DFT results

formula & space group & case & theory & remark & result \\
\hline
AuSnTe & Pca21 & - & r²SCAN & - & second-largest principal plasma energy ħω_p as a fraction of the largest 0.94; α_sol (flat surface) 42 %; visible light transmittance of a film 10 nm thick 19 %; plasmonic FOM (−Re ε/Im ε) at 633 nm 0.00; optical reflectivity at a wavelength of 633 nm 58 %; polarization contrast in reflectance at 633 nm 3 points \\
MoNi8 & I4/mmm & - & r²SCAN & - & second-largest principal plasma energy ħω_p as a fraction of the largest 0.89; α_sol (flat surface) 29 %; visible light transmittance of a film 10 nm thick 12 %; plasmonic FOM (−Re ε/Im ε) at 633 nm 0.47; optical reflectivity at a wavelength of 633 nm 72 %; polarization contrast in reflectance at 633 nm 2 points \\
Y3Si5 & P-62c & - & r²SCAN & - & second-largest principal plasma energy ħω_p as a fraction of the largest 1; α_sol (flat surface) 45 %; visible light transmittance of a film 10 nm thick 21 %; plasmonic FOM (−Re ε/Im ε) at 633 nm 0.00; optical reflectivity at a wavelength of 633 nm 57 %; polarization contrast in reflectance at 633 nm 4 points \\
Hg2SnGeAs4 & I-4 & - & r2SCAN+rVV10 & only rough, in a semimetal & second-largest principal plasma energy ħω_p as a fraction of the largest 0.82 \\
Ba4SnSb & I4mm & - & r2SCAN+rVV10 & - & second-largest principal plasma energy ħω_p as a fraction of the largest 1; α_sol (flat surface) 63 %; visible light transmittance of a film 200 nm thick 0.00 %; plasmonic FOM (−Re ε/Im ε) at 555 nm 0.00; optical reflectivity at a wavelength of 555 nm 33 %; polarization contrast in reflectance at 555 nm 10 points \\
RhSi & Pnma & - & r²SCAN & - & second-largest principal plasma energy ħω_p as a fraction of the largest 0.67; α_sol (flat surface) 56 %; visible light transmittance of a film 10 nm thick 26 %; plasmonic FOM (−Re ε/Im ε) at 633 nm 0.00; optical reflectivity at a wavelength of 633 nm 42 %; polarization contrast in reflectance at 633 nm 12 points \\
Ti5VC3 & C2/m & - & r²SCAN & - & second-largest principal plasma energy ħω_p as a fraction of the largest 0.88; α_sol (flat surface) 50 %; visible light transmittance of a film 10 nm thick 27 %; plasmonic FOM (−Re ε/Im ε) at 633 nm 0.00; optical reflectivity at a wavelength of 633 nm 46 %; polarization contrast in reflectance at 633 nm 12 points \\
SrCu2Sb2 & P4/nmm & - & r²SCAN & - & second-largest principal plasma energy ħω_p as a fraction of the largest 1; α_sol (flat surface) 49 %; visible light transmittance of a film 200 nm thick 0.00 %; plasmonic FOM (−Re ε/Im ε) at 555 nm 0.00; optical reflectivity at a wavelength of 555 nm 40 %; polarization contrast in reflectance at 555 nm 15 points \\
Pd3Bi2S2 & I213 & - & r²SCAN & - & second-largest principal plasma energy ħω_p as a fraction of the largest 1; α_sol (flat surface) 44 %; visible light transmittance of a film 200 nm thick 0.00 %; plasmonic FOM (−Re ε/Im ε) at 555 nm 0.00; optical reflectivity at a wavelength of 555 nm 50 %; polarization contrast in reflectance at 555 nm 0 points \\
In2BiAs & I-42d & - & r2SCAN+rVV10 & only rough, in a semimetal & second-largest principal plasma energy ħω_p as a fraction of the largest 0.87 \\
CaAuP & P63/mmc & wavelength: 827, thickness: 10 & r²SCAN & only rough, in a semimetal & second-largest principal plasma energy ħω_p as a fraction of the largest 1 \\
SrAg4Si2 & Cmmm & - & r²SCAN & - & second-largest principal plasma energy ħω_p as a fraction of the largest 0.80; α_sol (flat surface) 38 %; visible light transmittance of a film 10 nm thick 40 %; plasmonic FOM (−Re ε/Im ε) at 633 nm 0.41; optical reflectivity at a wavelength of 633 nm 53 %; polarization contrast in reflectance at 633 nm 40 points \\